Simulation summary

[SevenNet-l3i5 (machine-learned potential)] Al2B2Fe3(110) surface in Cmmm, 11.4 Å slab: surface energy γ = 2.8 J/m²
[PBEsol] AgAlFeGaRh4 in I-4m2: calculated electronic band gap = 0.0 eV
[PBEsol] ZrNbW2N4 in P-6m2, (11-20) surface, 7.3 Å film: work function φ = 4.1 eV
[r2SCAN] Mo5Nb6Pt(001) surface in Immm, 20.3 Å slab: work function φ = 4.6 eV